DFT results

- Cd3STe2 (P3m1): Stillinger-Weber (force field) V/N 30.7 A^3/atom
- GeTi3O8 (P312), -1.5% uniaxial strain parallel to [0001]: PET-OMat-S+D3(BJ) (machine-learned potential) elastic strain energy 1.067 meV atom⁻¹, σ (uniaxial, tension positive) -1.054 GPa
- rutile-type silicon(IV) oxide, [110], [001] shear strain component = +2.25%: DFT-PBEsol elastic strain energy 2.998 meV atom⁻¹, shear stress τ 5.434 GPa
- Cd3ZnS4 (P-43m), [001], [110] shear strain component = +3%: DFT-PBEsol theoretical band-gap energy 1.14 eV